Ni3Si (Pm-3m), B trapped at a vacancy of Ni, B next to 8 Ni and 4 Si by r2SCAN meta-GGA -> minimum B-Ni distance 2.29 Å, minimum B-Si distance 2.57 Å, off-centre distance of boron from the closest ideal nickel site (vacated) 0.00 Å